DFT results

compound, space group, case, method, result
CaTi2F10, C2, "(10-2) slab, top layer F, then F and CaTi2F6", r2SCAN, outward displacement of the outermost F atoms relative to the slab centre -0.62 Å
bixbyite In2O3, Ia-3, defect pair of gallium on the indium site and gallium on the indium site, PBE0, (1+/0) charge transition level above the VBM 0.95 eV
Sr(H2SO4)(HSO4)2, P-1, -, r²SCAN+rVV10, ΔHf -1.6 eV per atom
3C-SiC, F-43m, Al on Si's site next to C on Si's site, r2SCAN, E(d = 4.36 Å) − E(nearest pair) for q = -1 (lowest found) 0.00 eV
MgWO4, P2/c, "(22-1) slab, top layer 0.5 O (out of MgWO4), then MgWO3.5 (out of MgWO4) and MgWO4, from the bulk band edges", r2SCAN, electron affinity 5.0 eV
La3BO3N2, Pnma, "hydrogen interstitial defect, growth conditions most conducive to defect formation", r²SCAN with HSE06 band edges, ΔHf (EF = E_VBM + Eg/2) 0.13 eV
Sr2Co(BO3)2, C2/m, "(20-1) surface, ending in O over B, from the bulk band edges", r²SCAN+U, IP 6.5 eV
Ba2YRu0.75Ir0.25O6, Fm-3m, randomly substituted solid solution, r2SCAN, mean first-shell distance R for Ru–O pairs 1.96 Å; mean first-shell distance R for Ir–O pairs 1.96 Å